Computed values

When the recoil ejection of Cl from the surface of monolayer MoS2 with 2.9 Cl per nm² added (single trajectory, topmost Cl bonded to 1 surface Mo atom and given 3.439 eV of kinetic energy along the outward normal, 1.40 nm² supercell, T = 0 K) is calculated with r2SCAN molecular dynamics, the net upward shift of the chlorine atom 14 fs into the trajectory is 0.57 Å, the net upward shift of the chlorine atom 27.08 fs into the trajectory is 1.01 Å, the net upward shift of the chlorine atom 47.06 fs into the trajectory is 1.53 Å and the net upward shift of the chlorine atom 71.87 fs into the trajectory is 2.02 Å.